DFT results

PET-MAD-S 1.6+D3(BJ) (machine-learned potential) run on akimotoite (magnesium metasilicate), (101̄1) face, film thickness 7.8 Å finished: E_surf = 2.16 J m-2
DFT (PBE) run on W2Mo in P-3m1, (10-10) surface, 15.4 Å film (remark: doubtful: it includes the strain energy of another functional's geometry) finished: E_surf = 3.36 J m-2
DFT (PBE) run on monoclinic GaBiO₃(001) surface in C2/m, film thickness 6.9 Å finished: E_surf = 0.31 J m-2
DFT (PBEsol) run on orthorhombic SnCuAg₂(100) surface in Pmn2₁, film thickness 4.6 Å finished: E_surf = 0.85 J m-2
DFT (LDA) run on ScGaO3 in C2/m, (001) surface, 17.6 Å film (remark: doubtful: it includes the strain energy of another functional's geometry) finished: E_surf = 1.75 J m-2
PET-OMAD-S (machine-learned potential) run on tetragonal TaHfB₂(110) surface in P4/mmm, film thickness 4.7 Å finished: E_surf = 2.22 J m-2
DFT (r2SCAN) run on Ta3N5 in Cmcm, (001) surface, 5.2 Å film (remark: doubtful: it includes the strain energy of another functional's geometry) finished: E_surf = 2.06 J m-2
DFT (PBEsol) run on monoclinic indium sesquioxide (In₂O₃) in C2/m, (110) face, film thickness 6.4 Å finished: E_surf = 0.90 J m-2